First-principles data

LAK predicts that a neutral Se-on-S antisite (Se_S) in W2SSe3 (P3m1) (24-atom supercell, referenced to the pure elements) (remark: doubtful: it includes the strain energy of another functional's geometry) has a formation energy of 0.68 eV.

r2SCAN gives rock-salt zinc oxide(001) (Fm-3m) (12.8-Å-thick slab) an electron affinity of 3.87 eV. In the lab, ZnO (wurtzite, P63mc) shows an electron affinity of 4.35 eV.

PBE predicts that substitutional Cl (Cl_Se) in selenium (Pbam) (site fraction 1/32) has a lattice constant c of 2.751 Å, a mean distance from the doped site to its nearest neighbour of 2.603 Å and a change in volume per atom of 1.109 %.

PBE gives cubic nickel oxide(110) (4.5-Å-thick slab) (remark: not the ground state; doubtful) a mean distance to the nearest neighbour of 1.983 Å and a distance between the film's outermost nuclei of 2.785 Å.

PBE gives a neutral Zn vacancy (site 1 of 4) in MgCdZn4O6 (P3m1) (36-atom cell, from the pure elements) a formation energy of 5.25 eV.

HSE06 gives a substitutional Pb impurity at the In site (Pb_In) in a sheet of indium monotelluride (5.56% Pb doping) an electron affinity of 4.27 eV.

LDA gives the (11-20) surface of YAlO3 (R-3c) (10.5 Å film) an electron affinity of 2.74 eV.

PBE+D3(BJ) gives a neutral W vacancy defect (Vac_W) in NbWS3Se (P3m1) (24-site supercell) a density of states within about 0.4 eV of the Fermi level of 0.631 states/eV per atom.

SevenNet-0 (machine-learned potential) predicts that a neutral N vacancy defect (Vac_N) (next to 1 Al and 3 Sc) in ScAlN2 (R3m) (28-atom supercell, referenced to the pure elements) has a formation energy of 4.31 eV.

PBEsol gives titanium dioxide(10-11) (P3121) (3.9-Å-thick slab) a calculated smallest direct gap of 2.709 eV. Experimentally, bulk TiO2 (anatase, I41/amd) has a smallest direct gap of 3.5 eV.

PBEsol predicts that RhCo(11-20) (P-6m2) (8.0-Å-thick slab) has a work function of 4.51 eV.

EAM (force field) predicts that palladium(111) (17.9-Å-thick slab) has a surface energy of 1.22 J/m2. In experiments on Pd (fcc, Fm-3m), the mean surface energy is 2.1 J/m².

LDA gives the (001) surface of karrooite (magnesium dititanate) (Cmcm) (10.1-Å-thick slab) an electron affinity of 4.50 eV.

PET-OMAD-S (machine-learned potential) predicts that GaScAl2B2N6 (Cm) has a volume of 10.3 Å³/atom.

PET-OMAD-S+D3(BJ) (machine-learned potential) gives a freestanding sheet of SnSSe (P21/m) (1-layer) a formation energy of -0.34 eV/atom.

r²SCAN+D3(BJ) predicts that a freestanding sheet of W2MoS6 (Cm) (2 layers thick) (remark: doubtful) has an electron affinity of 4.10 eV.

LDA gives CaZrAl2Pb2(100) (I4mm) (8.5-Å-thick slab) a surface energy of 1.04 J/m2.

LDA gives Sb substituting for Ge (next to 6 Te) in SnGe2SeTe2 (P3m1) (1 in 8) a substitution energy of 0.62 eV.

PBE+D3(BJ) gives a freestanding sheet of W2MoReS8 (Pm) (1-layer) a formation energy of -0.72 eV/atom.

PBEsol predicts that Ga2AlAsSb2 (Imm2) has a lattice constant a of 4.234 Å, a lattice constant b of 4.241 Å, a lattice constant c of 17.85 Å, a density of 5.024 g/cm³, a mean distance to the nearest neighbour of 2.568 Å and a shortest distance between two atoms of 2.505 Å.

PET-OMat-S (machine-learned potential) predicts that a substitutional In impurity at the Zr site (In_Zr) in ZrWS4 (P-6m2) (site fraction 1/4) (remark: doubtful: it includes the strain energy of another functional's geometry) has a substitution energy of 3.98 eV.

r2SCAN predicts that Hf4Ta2In5 (C2/c) (remark: doubtful: it includes the strain energy of another functional's geometry) has an energy of mixing from Ta6In5 and Hf6In5 in the P63/mmc structure of -31.77 meV/atom.

PET-OMat-S (machine-learned potential) predicts that neutral B at an interstitial site (B_i) in tungsten (32-atom supercell, referenced to the pure elements) has a formation energy of 2.22 eV.

PBE+D3(BJ) predicts that BiSbSe3 (R3m) has an elastic constant C44 of 29.90 GPa.